Computed values

HSE gives tetragonal Pd2Co2GeSi [P4mm] (remark: doubtful) an atomic volume of 14.6 A^3/atom.